crystal  space group  case  functional  remark  result
CaCu2GaGe  Imm2  neutral Ge-on-Cu antisite (5-fold site), 25-atom cell  r²SCAN  -  average outward breathing displacement of the defect's nearest neighbours 0.092 Å; maximum displacement of a host atom from its unrelaxed position 0.174 Å
MnFe3Ni4  P2/m  neutral Ni vacancy (next to 4 Fe, 4 Mn and 4 Ni), 32-atom cell  r²SCAN  -  average outward breathing displacement of the defect's nearest neighbours -0.029 Å; maximum displacement of a host atom from its unrelaxed position 0.099 Å
MgZrRhZn  F-43m  neutral Zr-on-Zn antisite, 32-atom cell  r²SCAN  -  average outward breathing displacement of the defect's nearest neighbours 0.071 Å; maximum displacement of a host atom from its unrelaxed position 0.110 Å
Sc₄Ag₂InAl  R-3m, #166  neutral Ag(Sc) (next to 4 Ag, 3 Al, 1 In and 6 Sc), supercell of 32 atoms  r²SCAN  -  average outward breathing displacement of the defect's nearest neighbours -0.037 Å; maximum displacement of a host atom from its unrelaxed position 0.249 Å
Sr₃Ga₃N₅  P-1, #2  neutral Va(Sr) (site 3 of 3), supercell of 44 atoms  HSE  -  average outward breathing displacement of the defect's nearest neighbours 0.141 Å; maximum displacement of a host atom from its unrelaxed position 0.466 Å
LaPdCuZn  R3m, #160  neutral Cu(Pd), supercell of 32 atoms  r²SCAN  -  average outward breathing displacement of the defect's nearest neighbours -0.020 Å; maximum displacement of a host atom from its unrelaxed position 0.065 Å
Cu2ZrSSeTe  P-1  neutral Se-on-Cu antisite (next to 1 Cu, 2 S, 2 Se and 2 Zr), 24-atom cell  r²SCAN  -  average outward breathing displacement of the defect's nearest neighbours 0.178 Å; maximum displacement of a host atom from its unrelaxed position 0.790 Å
Nb₂FePtSn₂  I-42d, #122  neutral Nb(Fe), supercell of 24 atoms  r²SCAN  -  average outward breathing displacement of the defect's nearest neighbours 0.106 Å; maximum displacement of a host atom from its unrelaxed position 0.135 Å
Ga8P5As3  P1  neutral P vacancy (site 5 of 5), 32-atom cell  r²SCAN  -  average outward breathing displacement of the defect's nearest neighbours -0.123 Å; maximum displacement of a host atom from its unrelaxed position 0.486 Å
SrAl₂As₂  P6₃/mmc, #194  neutral Va(Al), supercell of 40 atoms  GGA-PBEsol  -  average outward breathing displacement of the defect's nearest neighbours -0.540 Å; maximum displacement of a host atom from its unrelaxed position 1.260 Å
Zn₅SSe₃Te  Cm, #8  neutral Te(Se) (site 2 of 3), supercell of 30 atoms  r²SCAN  -  average outward breathing displacement of the defect's nearest neighbours 0.129 Å; maximum displacement of a host atom from its unrelaxed position 0.134 Å
Cd₄SSe₃  P3m1, #156  neutral Va(S) (site 1 of 2), supercell of 48 atoms  HSE  -  average outward breathing displacement of the defect's nearest neighbours -0.302 Å; maximum displacement of a host atom from its unrelaxed position 0.788 Å
Mn₃WO₆  R3, #146  neutral Va(Mn) (site 1 of 3), supercell of 40 atoms  HSE  doubtful: the result may have an error that comes from the set-up or the analysis  average outward breathing displacement of the defect's nearest neighbours 0.249 Å
ScPd5Sb  P4/mmm  neutral Sc-on-Pd antisite (10-fold site), 28-atom cell  r²SCAN  -  average outward breathing displacement of the defect's nearest neighbours 0.031 Å; maximum displacement of a host atom from its unrelaxed position 0.150 Å
Co₂AlSi  Fm-3m, #225  neutral Co(Al), supercell of 32 atoms  r²SCAN  -  average outward breathing displacement of the defect's nearest neighbours -0.018 Å; maximum displacement of a host atom from its unrelaxed position 0.018 Å
Mo₆PtGa  Pm-3, #200  neutral Ga(Mo), supercell of 32 atoms  r²SCAN  -  average outward breathing displacement of the defect's nearest neighbours 0.019 Å; maximum displacement of a host atom from its unrelaxed position 0.058 Å
Fe4Co3Ni3  Pm  neutral Ni vacancy (next to 4 Co, 6 Fe and 2 Ni), 40-atom cell  r²SCAN  doubtful: the cells may differ in a second way, such as a distortion that only some of them made, so their differences needn't come from the stated change  average outward breathing displacement of the defect's nearest neighbours -0.041 Å; maximum displacement of a host atom from its unrelaxed position 0.449 Å
Ba₃Ge₂Te₆  I4/mmm, #139  neutral Va(Te) (6-fold site), supercell of 33 atoms  GGA-PBEsol  -  average outward breathing displacement of the defect's nearest neighbours 0.014 Å; maximum displacement of a host atom from its unrelaxed position 0.343 Å
Zr4Co7Ge6  Im-3m  neutral Co-on-Zr antisite, 34-atom cell  r²SCAN  -  average outward breathing displacement of the defect's nearest neighbours -0.083 Å; maximum displacement of a host atom from its unrelaxed position 0.140 Å
La₄Zn₂In  R-3m, #166  neutral In(La) (10-fold site), supercell of 28 atoms  GGA-PBEsol  -  average outward breathing displacement of the defect's nearest neighbours -0.153 Å; maximum displacement of a host atom from its unrelaxed position 0.633 Å
Ti₃SiCN  P-3m1, #164  neutral Va(N), supercell of 48 atoms  r²SCAN  -  average outward breathing displacement of the defect's nearest neighbours 0.050 Å; maximum displacement of a host atom from its unrelaxed position 0.068 Å
Sr₃In₂As₄  C2/m, #12  neutral Va(Sr) (10-fold site), supercell of 27 atoms  r²SCAN  -  average outward breathing displacement of the defect's nearest neighbours 0.041 Å; maximum displacement of a host atom from its unrelaxed position 0.135 Å
TaW₅Mo₂  I4/mmm, #139  neutral Mo(Ta), supercell of 32 atoms  r²SCAN  -  average outward breathing displacement of the defect's nearest neighbours -0.022 Å; maximum displacement of a host atom from its unrelaxed position 0.022 Å
SrAuP  Pmmm, #47  neutral Va(Sr) (next to 4 Au and 8 P), supercell of 24 atoms  r²SCAN  -  average outward breathing displacement of the defect's nearest neighbours -0.004 Å; maximum displacement of a host atom from its unrelaxed position 0.072 Å
Ni₅Cu₃In₄  P2/m, #10  neutral Va(Cu) (next to 4 In and 8 Ni), supercell of 24 atoms  r²SCAN  -  average outward breathing displacement of the defect's nearest neighbours 0.017 Å; maximum displacement of a host atom from its unrelaxed position 0.138 Å
IrCo₄Al₅  Cmmm, #65  neutral Va(Al) (next to 6 Al and 8 Co), supercell of 40 atoms  GGA-PBEsol  -  average outward breathing displacement of the defect's nearest neighbours -0.021 Å; maximum displacement of a host atom from its unrelaxed position 0.056 Å
ScFeAl  Amm2, #38  neutral Va(Sc) (next to 5 Al, 7 Fe and 4 Sc), supercell of 36 atoms  r²SCAN  -  average outward breathing displacement of the defect's nearest neighbours -0.029 Å; maximum displacement of a host atom from its unrelaxed position 0.652 Å
LaScNi₂Ga₂  P-3m1, #164  neutral Ga(Sc), supercell of 24 atoms  r²SCAN  -  average outward breathing displacement of the defect's nearest neighbours -0.094 Å; maximum displacement of a host atom from its unrelaxed position 0.397 Å
Y₂Pt₉Ag  P4/mmm, #123  neutral Y(Pt) (site 4 of 4), supercell of 24 atoms  GGA-PBEsol  -  average outward breathing displacement of the defect's nearest neighbours 0.050 Å; maximum displacement of a host atom from its unrelaxed position 0.170 Å
InAl₇N₈  Pm, #6  neutral Va(N) (site 3 of 8), supercell of 32 atoms  r²SCAN  -  average outward breathing displacement of the defect's nearest neighbours -0.001 Å; maximum displacement of a host atom from its unrelaxed position 0.472 Å
Ba₅TaN₄F₂  Amm2, #38  neutral Va(Ba) (4-fold site), supercell of 36 atoms  r²SCAN  -  average outward breathing displacement of the defect's nearest neighbours 0.246 Å; maximum displacement of a host atom from its unrelaxed position 0.313 Å
BaPdSn  P213  neutral Pd vacancy, 24-atom cell  r²SCAN  -  average outward breathing displacement of the defect's nearest neighbours -0.400 Å; maximum displacement of a host atom from its unrelaxed position 0.406 Å